[r2SCAN] Fe2CrSi (space group Fm-3m): E_hull = 123 meV per atom, E_coh = 4.45 eV per atom, theoretical density = 7.42 g/cm3
[r2SCAN] F4 Se1 Y2 (space group R-3m): E_f = -3.9 eV per atom